Calculated properties

- tetragonal Cu2GaAlS4 (I-4): r²SCAN percentage change in lattice constant a for a volume change of 1% 0.35, axial strain εc (%) at a volume strain of 1% 0.30
- triclinic Ba2BiIrO6 (P-1): r²SCAN percentage change in lattice constant a for a volume change of 1% 0.37, percentage b-axis strain at 1% volumetric strain 0.38, axial strain εc (%) at a volume strain of 1% 0.38
- orthorhombic BaIn2Te4 (Cccm): r²SCAN+rVV10 percentage change in lattice constant a for a volume change of 1% 0.22, percentage b-axis strain at 1% volumetric strain 0.38, axial strain εc (%) at a volume strain of 1% 0.40
- tetragonal PdGaCrO6 (P42nm): r²SCAN percentage change in lattice constant a for a volume change of 1% 0.39, axial strain εc (%) at a volume strain of 1% 0.21
- monoclinic LuCu2O4 (C2/c): r²SCAN percentage change in lattice constant a for a volume change of 1% 0.40, percentage b-axis strain at 1% volumetric strain 0.20, axial strain εc (%) at a volume strain of 1% 0.36
- tetragonal SmAsSe (P4/nmm): r²SCAN (remark: In frozen waves, with the same functional and other k-points, the mode nearest to the one at 254i cm⁻¹ lies at 225i, so that frequency is doubtful) percentage change in lattice constant a for a volume change of 1% 0.29, axial strain εc (%) at a volume strain of 1% 0.41
- hexagonal ZrCuGa (P63/mmc): r²SCAN percentage change in lattice constant a for a volume change of 1% 0.25, axial strain εc (%) at a volume strain of 1% 0.49
- cementite-type tricobalt carbide: r²SCAN percentage change in lattice constant a for a volume change of 1% 0.27, percentage b-axis strain at 1% volumetric strain 0.40, axial strain εc (%) at a volume strain of 1% 0.34
- hexagonal Mn5Ge3 (P63/mcm): r²SCAN percentage change in lattice constant a for a volume change of 1% 0.32, axial strain εc (%) at a volume strain of 1% 0.35
- orthorhombic nickel(II) selenite (Pnma): r²SCAN+U percentage change in lattice constant a for a volume change of 1% 0.37, percentage b-axis strain at 1% volumetric strain 0.40, axial strain εc (%) at a volume strain of 1% 0.23
- NdAg2Ge2 (I4/mmm): r²SCAN percentage change in lattice constant a for a volume change of 1% 0.35, axial strain εc (%) at a volume strain of 1% 0.30
- FeB-type titanium monosilicide (Pnma): r²SCAN percentage change in lattice constant a for a volume change of 1% 0.41, percentage b-axis strain at 1% volumetric strain 0.29, axial strain εc (%) at a volume strain of 1% 0.30
- orthorhombic BaNiGe (Pnma): r²SCAN percentage change in lattice constant a for a volume change of 1% 0.46, percentage b-axis strain at 1% volumetric strain 0.20, axial strain εc (%) at a volume strain of 1% 0.34
- chalcopyrite CuGaS2 (I-42d): r²SCAN percentage change in lattice constant a for a volume change of 1% 0.35, axial strain εc (%) at a volume strain of 1% 0.31
- Sc7In3N2 (Cmmm): r²SCAN percentage change in lattice constant a for a volume change of 1% 0.31, percentage b-axis strain at 1% volumetric strain 0.42, axial strain εc (%) at a volume strain of 1% 0.27
- MgZn3S4 (Pm): r²SCAN percentage change in lattice constant a for a volume change of 1% 0.31, percentage b-axis strain at 1% volumetric strain 0.35, axial strain εc (%) at a volume strain of 1% 0.34
- Mn2VO6 (P42/mnm): r²SCAN+U percentage change in lattice constant a for a volume change of 1% 0.40, axial strain εc (%) at a volume strain of 1% 0.20
- wurtzite-stannite Cu2HgSiS4: r²SCAN percentage change in lattice constant a for a volume change of 1% 0.33, percentage b-axis strain at 1% volumetric strain 0.39, axial strain εc (%) at a volume strain of 1% 0.27
- D011 nickel trialuminide: r²SCAN percentage change in lattice constant a for a volume change of 1% 0.31, percentage b-axis strain at 1% volumetric strain 0.32, axial strain εc (%) at a volume strain of 1% 0.36
- trigonal SrCa(SO4)2 (P-3m1): r²SCAN percentage change in lattice constant a for a volume change of 1% 0.28, axial strain εc (%) at a volume strain of 1% 0.45
- monoclinic FeSn2(BO3)2 (C2/m): r²SCAN+U+rVV10 percentage change in lattice constant a for a volume change of 1% 0.11, percentage b-axis strain at 1% volumetric strain 0.20, axial strain εc (%) at a volume strain of 1% 0.67
- orthorhombic FeAl6 (Cmcm): r²SCAN percentage change in lattice constant a for a volume change of 1% 0.29, percentage b-axis strain at 1% volumetric strain 0.32, axial strain εc (%) at a volume strain of 1% 0.39
- tetragonal Ag2MgSiTe4 (I-42m): r²SCAN+rVV10 percentage change in lattice constant a for a volume change of 1% 0.31, axial strain εc (%) at a volume strain of 1% 0.37
- orthorhombic CuCdVO4 (Cmcm): r²SCAN percentage change in lattice constant a for a volume change of 1% 0.37, percentage b-axis strain at 1% volumetric strain 0.55, axial strain εc (%) at a volume strain of 1% 0.08
- CaNiO3 (P63mc): r²SCAN+U percentage change in lattice constant a for a volume change of 1% 0.38, axial strain εc (%) at a volume strain of 1% 0.23
- trigonal Ba4Ir2O9 (P-3m1): r²SCAN percentage change in lattice constant a for a volume change of 1% 0.18, axial strain εc (%) at a volume strain of 1% 0.64
- high-pressure clinoenstatite (MgSiO3) (C2/c): r²SCAN percentage change in lattice constant a for a volume change of 1% 0.38, percentage b-axis strain at 1% volumetric strain 0.39, axial strain εc (%) at a volume strain of 1% 0.33
- monoclinic FeRh2Se4 (C2/m): r²SCAN percentage change in lattice constant a for a volume change of 1% 0.56, percentage b-axis strain at 1% volumetric strain 0.14, axial strain εc (%) at a volume strain of 1% 0.25
- SrNiIn4 (Cmcm): r²SCAN percentage change in lattice constant a for a volume change of 1% 0.26, percentage b-axis strain at 1% volumetric strain 0.38, axial strain εc (%) at a volume strain of 1% 0.35
- orthorhombic strontium pyroniobate (Cmc21): r²SCAN percentage change in lattice constant a for a volume change of 1% 0.08, percentage b-axis strain at 1% volumetric strain 0.60, axial strain εc (%) at a volume strain of 1% 0.31
- hexagonal Mg3Au (P63/mmc): r²SCAN percentage change in lattice constant a for a volume change of 1% 0.33, axial strain εc (%) at a volume strain of 1% 0.33
- tetragonal Ta2CN (P4/mmm): r²SCAN percentage change in lattice constant a for a volume change of 1% 0.34, axial strain εc (%) at a volume strain of 1% 0.33